DFT results

Within r²SCAN, Ge substituting for Sn in Cu2HgSnSSe3 (Cm) (1 in 4) is found to have a substitution energy of 0.29 eV.
A Sn substitutional on As (SnAs) in AsFe2PSr (I4mm) (sublattice concentration 1/5) was studied in HSE06, where its substitution energy equals 1.84 eV.
Within BEEF-vdW, Ni substituting for Pt (14-fold site) in CaSc2Pt3 (P4/mmm) (1 in 12) is found to have a substitution energy of 1.38 eV.
Within LDA, a Br substitutional on Se (BrSe) in Ge4SeTe3 (Cm) (sublattice concentration 1/4) is found to have a substitution energy of 0.15 eV.
Within LDA, a Nb substitutional on vanadium (Nb_V) in AsNV2 (P6_3/mmc) (sublattice concentration 1/16) (remark: doubtful: it includes the strain energy of another functional's geometry) is found to have a substitution energy of 0.28 eV.
A Ba substitutional on Nb (BaNb) in NbO (niobium monoxide) (Pm-3m) (sublattice concentration 1/12) was studied in SevenNet-l3i5 (machine-learned potential), where its substitution energy equals 2.67 eV.
Within LDA, a Sn substitutional on P (SnP) (site 5 of 6) in BGa4InP6 (P3m1) (sublattice concentration 1/24) (remark: doubtful: it includes the strain energy of another functional's geometry) is found to have a substitution energy of 2.18 eV.
Within r²SCAN+D3(BJ)-ATM, a Sn substitutional on Tl (SnTl) in PdTlY (P31m) (sublattice concentration 1/9) is found to have a substitution energy of -0.91 eV.